First-principles data

## Hf on Si's site near the interface of orthorhombic Hf0.5Zr0.5O2(100) on amorphous SiO2, 6.0 Å into the amorphous SiO2 from interface 2, at a site bonded to 4 O
HSE06 results
remark: one site in one model; shallow levels aren't counted
stable charge across the gap of orthorhombic Hf0.5Zr0.5O2: 0.00 e